DFT results

* HfZr3Ti4Ge4 (Amm2), -2.4% biaxial strain in the (010) plane: DFT (r2SCAN) distance from Hf to its farthest first-shell neighbor 2.816 Å, out-of-plane strain ε⊥ for the (010) orientation 1.655 %